DFT results

With r²SCAN+rVV10, we obtain for Hf3 S4 Te2 (P-3m1, No. 164) a calculated energy band gap of 0.0 eV.

Calculations on ordered PbSe<sub>0.5</sub>S<sub>0.5</sub> (C2/m, No. 12) with DFT-LDA yield an E<sub>form</sub> of -0.6 eV/atom.

With WC, we obtain for N2 Nb1 V1 (Imm2, No. 44) (uniaxial strain ε = +2.4% along [001]) a calculated energy band gap of 0.0 eV.

With HSE06 hybrid DFT, we obtain for Co1 In1 Ni1 Sc1 (F-43m, No. 216) a min. optical phonon freq. at Γ (imag. as negative) of 151.7 cm-1.

With PET-OMAD-S (machine-learned potential), we obtain for Al1 As1 In4 P4 (Imm2, No. 44) a min. optical phonon freq. at Γ (imag. as negative) of 46.98 cm-1, a directionally averaged lattice thermal conductivity κ<sub>L</sub> at room temperature of 18.18 W/(m·K) and a Tr(κ<sub>L</sub>)/3 at room temperature with zero isotopic mass variance of 18.22 W/(m·K).

With HISS, we obtain for Pb2 S4 Sn1 Zn1 (Pmm2, No. 25) a calculated energy band gap of 0.2 eV.

Calculations on C2 N2 Nb1 Ti3 (Pmm2, No. 25) with HSE06 hybrid DFT yield an electronic density of states near the Fermi level (within about 0.2 eV) of 0.177 states/eV per atom, a spin polarisation in the vicinity of the Fermi level of -18.63 % and a largest local magnetic moment (spin contribution) of 0.597 μ_B.

With DFT (PBEsol), we obtain for CsK2Au3Br6 (C2/m) an average high-frequency dielectric constant of 2.521 and a direction-averaged n(0) of 1.588.

With r2SCAN meta-GGA, we obtain for tellurium (P3<sub>1</sub>21, No. 152) (at 1 gigapascals) a cell parameter a of 4.457 Å, a c-axis length of 5.942 Å, a mass density of 6.218 g cm⁻³, a mean nearest-neighbour (NN) spacing of 2.853 Å, a minimum first-shell distance around Te of 2.853 Å and a maximum distance from Te to its first-shell neighbors of 2.853 Å. In the lab, Te (hexagonal (trigonal symmetry), P3121) at ambient pressure shows a density of 6.24 g/cm³ (298 K). In the lab, Te (hexagonal A8, P3121) at ambient pressure shows a = 4.457, c = 5.926 Å.

Calculations on Ag2 Rb2 Se4 Ti1 (C222, No. 21) (in the K<sub>2</sub>Ag<sub>2</sub>TiSe<sub>4</sub> lattice) with r2SCAN meta-GGA yield a min. optical phonon freq. at Γ (imag. as negative) of 31.43 cm-1, an average high-frequency dielectric constant of 5.152 and a direction-averaged n(0) of 2.270.

Calculations on ZnCd2S3 (Cmc21) with DFT (PBEsol) (remark: without LO-TO splitting) yield a highest-frequency Γ mode without LO–TO splitting of 315 cm-1.

Calculations on Cd1 Mg1 S3 Zn1 (P1, No. 1) (in the MgCdZnSe<sub>3</sub> lattice) with DFT (PBEsol) yield a min. optical phonon freq. at Γ (imag. as negative) of 59.80 cm-1, an average high-frequency dielectric constant of 5.540 and a direction-averaged n(0) of 2.354.

Calculations on WV4 (P-1) with HSE12s yield a calculated energy band gap of 0.0 eV.

With PET-MAD-S 1.6 (machine-learned potential), we obtain for ordered Cs<sub>0.4</sub>Li<sub>0.6</sub>At (C2/m, No. 12) (+1.2% equibiaxial strain in (100)) (remark: doubtful: it relaxed to a cell whose proportions differ from the given one's by over 8%) a min. optical phonon freq. at Γ (imag. as negative) of 20.25 cm-1.

Calculations on Hf2AgNi (Amm2) with r²SCAN+rVV10 yield an E<sub>form</sub> of -0.1 eV/atom.

With r²SCANh, we obtain for Cs1 K1 Te1 (F-43m, No. 216) a calculated energy band gap of 2.7 eV.

With SevenNet-0 (machine-learned potential), we obtain for Nb2 Pb1 (I4/mmm, No. 139) an incompressibility of 128 GPa.

Calculations on MoNbRuCu (P2/m) (on the lattice of TaNbRuCu) with HSE06 hybrid DFT yield a calculated energy band gap of 0.0 eV.

With PET-OMAD-S (machine-learned potential), we obtain for Au1 In1 Zr1 (F-43m, No. 216) an average volume per atom of 22 Å³/atom.

Calculations on Co2NiAl (P4/mmm) (-3% uniaxial strain along [110]) with r2SCAN meta-GGA yield an average volume per atom of 11 Å³/atom.

Calculations on K2Li2SeTe (P4mm) (+2.4% uniaxial strain along [110], other dimensions held) with HSE06 hybrid DFT yield a min. optical phonon freq. at Γ (imag. as negative) of 77.45 cm-1.

With DD-RSH-CAM, we obtain for Sc3InN4 (I4/mmm) (at 4.5 GPa) a calculated energy band gap of 1.7 eV.

Calculations on Mn2 Pb2 S3 Te1 (Pm, No. 6) with DFT-LDA yield an average volume per atom of 24 Å³/atom.

With DFT-LDA, we obtain for Ba2 Ga1 O6 Ru1 (Fm-3m, No. 225) (remark: not the ground state) a calculated energy band gap of 0.0 eV.